DFT results

We ran DFT-PBEsol on chalcopyrite MgSiP2 (I-42d) and found that its shear modulus (Hill average) is 32.04 GPa, its Young's modulus (Hill average) is 84.24 GPa, its elastic constant C11 is 123.8 GPa, its elastic constant C12 is 54.76 GPa and its elastic constant C13 is 65.46 GPa.

When spinel-type MoLi2O4 is calculated with PET-OMAD-S (machine-learned potential), the shear modulus (Hill average) is 44.21 GPa, the Young's modulus (Hill average) is 112.0 GPa, the elastic constant C11 is 119.2 GPa, the elastic constant C12 is 60.53 GPa, the elastic constant C44 is 58.18 GPa and the Poisson's ratio (Hill average) is 0.267.